With r2SCAN+rVV10, we obtain for the reaction Si-H* + MoCl5 → Si-Cl* + MoHCl4 on OH/H-terminated Si(100)-(2×1) (one of each per dimer, all OH on the same side of the dimer row) (in-plane cell area 1.18 nm²) a length of the new Si-Cl bond in the product of 2.10 Å.